DFT results

crystal, space group, case, functional, remark, result
Fe3Pt, P63/mmc, "(0001) surface, 14.9 Å film", DFT (PBEsol), -, work function 5.00 eV
ordered PtS₀.₇₅Se₁.₂₅, -, "N substitutional on Se (site 4 of 5) in a sheet, doped with 20% nitrogen", DFT (r2SCAN), -, lattice constant a 3.576 Å; lattice constant b 12.24 Å; height between the outermost atoms 3.009 Å; mean distance from the doped site to its 3 nearest neighbours 2.099 Å; change in area per atom -4.415 %
orthorhombic AgCu₂AuSn₂, Cmcm, "(010) surface, 6.3-Å-thick slab", hybrid DFT (HSE06), doubtful: it includes the strain energy of another functional's geometry, surface energy 0.52 J/m2
monoclinic Zr₂VN₂, C2/m, "(110) surface, 8.2-Å-thick slab", PBEsol+DMFT, -, largest lasting moment of a d shell in the paramagnet 0.287 μB; largest instantaneous moment of a d shell 1.795 μB; mass enhancement of the quasiparticles 1.155
tetragonal AuZn₂Ga, P4/mmm, "(110) surface, 4.9-Å-thick slab", DFT (PBEsol), -, work function 4.50 eV
trigonal UCu₂P₂, P3̄m1, "(112̄0) surface, 5.8-Å-thick slab", DFT-LDA, doubtful: it includes the strain energy of another functional's geometry, surface energy 1.57 J/m2
tetragonal MgLa₂Al, P4/mmm, -, DFT (r2SCAN), -, density of states within about 0.4 eV of the Fermi level 0.760 states/eV per atom
orthorhombic Mg₂Au, Pnma, "neutral Mg vacancy (site 1 of 2), 24 atoms/cell", WC, -, density of states within about 0.4 eV of the Fermi level 0.334 states/eV per atom